Simulation summary

Compound & Symmetry & System & Method & Remark & Change in relaxed cleavage energy per indium atom (energy of segregation from the crystal to the cleaved surface, negative means embrittlement) [eV] & Relaxed (W_sep − W_sep,pure)/W_sep,pure [%] \\
\hline
Cu & Fm-3m & decohesion at a (111) layer of indium atoms substituting for copper, In areal density 6.03 nm⁻², i.e. 1 per 3 in-plane primitive cells, uncharged cell, interlayer spacing 2.06 Å at the cut & RPBE on rescaled r²SCAN geometries & the same calculation in r2SCAN missed its lab check & -1.02 & -42.0 \\